Calculated properties

| compound | space group | system | method | remark | smallest-magnitude principal value of the ⁷³Ge hyperfine tensor [MHz] | germanium-73 hyperfine tensor eigenvalue with the middle absolute value [MHz] | largest-magnitude principal value of the ⁷³Ge hyperfine tensor [MHz] |
|---|---|---|---|---|---|---|---|
| low quartz (SiO2) | - | C–Ge defect pair (C_{O}–Ge_{Si}), charge 0, spin 1, about C1 symmetry, nucleus: Ge with 3 O at 1.73 to 1.74 Å and 1 C at 1.85 Å, part of the defect, 1.85 Å from the atom with the most spin | HSE06 | the isotropic part lacks core polarization | 13.0 | 13.7 | 16.2 |
| diamond-cubic Ge | Fd-3m | vacancy–O defect pair (V_{Ge}–O_{i}), at the measured lattice, charge -1, spin 1/2, about Cs symmetry, nucleus: Ge with 4 Ge at 2.46 to 2.55 Å, 5.55 Å from the atom with the most spin | HSE06 | probably depends on the cell's size; sensitive to the k-mesh; the isotropic part lacks core polarization | -34.4 | -35.3 | -42.3 |